At the PET-OMAD-S (machine-learned potential) level, cubic Hf-Au-Cu-In compound HfAuCuIn (F-43m) shows a bulk modulus K of 133 GPa.
At the PET-OMat-S (machine-learned potential) level, ScIn2AlN4 (I-4) shows a bulk modulus K of 138 GPa.
According to GGA-PBEsol, tetragonal ordered Hf0.75Zr0.25O2 (I-42m) has a bulk modulus K of 202 GPa.
According to SevenNet-l3i5 (machine-learned potential), monoclinic ordered Hg0.6Zn0.4Te (C2) has a bulk modulus K of 38 GPa.
According to GGA-PBEsol, monoclinic Sc6Sb3AsSe2 (C2/m) has a bulk modulus K of 80 GPa.
At the GGA-PBEsol level, tetragonal ordered NaGa0.5Al0.5O2 (I-4) shows a bulk modulus K of 76 GPa.
According to GGA-PBEsol, orthorhombic Ga3Al3P2As4 (Pmm2) has a bulk modulus K of 76 GPa.
According to MACE-MPA-0 (machine-learned potential), orthorhombic Zr-Ta-Co-Ni compound ZrTa7Co2Ni2 (Cmm2) has a bulk modulus K of 225 GPa.